Calculated properties

amorphous Al₂O₃ with 7.2 OH/nm², reaction O-H* + MoO2Cl2 → O-MoO2Cl* + HCl at a full inhibitor layer of isopropanol (bound by iPrOH + OH* → C3H7O* + H2O; 3.6 per nm²), less one molecule per cell,, 1.11 nm² periodic slab model by r2SCAN+rVV10 (remark: one patch of a glass that a learned potential made; the slab has a lower form) -> transition-state H–Cl distance (reacting atoms) 1.47 Å, transition-state Mo–O distance (reacting atoms) 1.95 Å, transition-state O–H distance (reacting atoms) 1.31 Å, transition-state Mo–Cl distance (reacting atoms) 2.85 Å
amorphous SiO₂ with 4.1 OH/nm², reaction [C7H17NO2Si]H* + MoO2Cl2 → [C7H17NO2Si]MoO2Cl* + HCl at a full inhibitor layer of (3-aminopropyl)triethoxysilane (bound by APTES + H* → SiC7H18NO2* + C2H6O; 1.4 per nm²), 1.45 nm² periodic slab model by r2SCAN+rVV10 (remark: one patch of a glass that a learned potential made; the slab has a lower form) -> transition-state H–Cl distance (reacting atoms) 1.54 Å, transition-state Mo–N distance (reacting atoms) 2.05 Å, transition-state N–H distance (reacting atoms) 1.30 Å, transition-state Mo–Cl distance (reacting atoms) 3.89 Å